crystal & case & method & remark & result \\
\hline
O vacancy with added 2 H near the interface of SiO2 on the polar faces of 4H-SiC & 0.7 Å into the amorphous SiO$_{2}$ from interface 2, the C face (000$\bar{1}$) of 4H-SiC against SiO$_{2}$ & DFT (r2SCAN) & one site in one model; one charge is only metastable; the passivant doesn't stay bonded at the defect; its depth differs with its charge; the same calculation in HSE06 missed its lab check & +2/0 trap level above the valence band edge of 4H-SiC -1.12 eV; +1/0 trap level above the valence band edge of 4H-SiC -3.43 eV \\
interstitial oxygen near the 4H-SiC(0001)/Al$_{2}$O$_{3}$ interface & 0.4 Å into the amorphous Al2O3 from interface 2, the C face, (000-1), of 4H-SiC against Al2O3, bonded to 1 C + 2 Si at charge +2, bonded to 1 Al + 1 C at charge -2 & TASK & one site in one model; a metastable level in HSE06; its depth differs with its charge; the same calculation in HSE06 missed its lab check & +2/+1 trap level above the valence band edge of 4H-SiC 0.31 eV \\